Simulation summary

PH3 adsorbed on 4H-SiC(000-1) with monolayer H termination of the top C atoms, molecularly adsorbed at 1.02 per nm² by r²SCAN+rVV10 -> closest nonbonded contact between adsorbate P and surface H 3.11 Å, largest-magnitude change in P-H bond length on adsorption (signed) 0.001 Å